We ran the study of doping limits (r²SCAN, against HSE06's band edges) on Cu2HgSiSe3S [Cm] and found that its n-type Fermi-level pinning position below the conduction band edge is 0.27 eV, its VBM-referenced Fermi energy at the hole-doping limit is 0.10 eV and its lower of the n-type and p-type doping limits is 0.10 eV. When the (100) surface of Cu4Se5S [Pmmn] is calculated with r2SCAN, the r²SCAN ΔE_ads(O) is 1.95 eV, the DFT-r2SCAN OH adsorption energy is 0.66 eV and the ΔE(O*) − ΔE(OH*) computed with r2SCAN is 1.29 eV.